First-principles data

Crystal & System & Theory & C-O bond length in the transition state (breaking bond) [Å] & Rigid-slab imaginary frequency at the first-order saddle point, given as a positive number [cm⁻¹] & net charge on the adsorbate at the saddle point (Bader partitioning) [e] & Zero-point energy correction to the forward activation energy [eV] \\
\hline
the reaction CF3C(O)O* → CF3CO* + O* on Ru(0001) & - & rev-vdW-DF2 & 1.67 & 368 & -1.12 & -0.08 \\
the reaction CH3CO* → CH3C* + O* on Mo(110) & - & rev-vdW-DF2 & 1.76 & 423 & -1.32 & -0.04 \\
cleavage of adsorbed CH$_{3}$NC(CH$_{3}$)(O)NCH$_{3}$ into a surface-bound N,N'-dimethylacetamidinate ligand and one oxygen adatom on Rh(111) & Me-amd: N,N'-dimethylacetamidinate & rev-vdW-DF2 & 1.62 & 227 & -0.86 & -0.04 \\